Calculations on the band of the bend of SiH bonded to C and two Si (the lower in wavenumber of 2 such; one mode per cell) at the reacting site after the step SiH4(g) → SiH3* + H* (at the two atoms of one dimer (bare Si and bare C)) on clean Si(001)-(2×1) surface (A_cell = 2.4 nm²) with r2SCAN+rVV10 (remark: the structure has an imaginary mode, so may not be a minimum; the product may have lower forms) yield a harm. freq. of 607 cm-1 and a harmonic freq. (deuterated, H → D) of 465 cm-1.
With PBEsol at r2SCAN's lattice, we obtain for fluorine in an interstitial position neighboring substitutional nitrogen on the oxygen site (F_i–N_O) in low quartz (SiO2) (charge -1, C1 symmetry, local vibrational mode: the only one, an asymmetric Si-N-Si stretch, in a phonon gap) (remark: its lab check passed, but had no case like this) a harm. freq. of 1007 cm-1.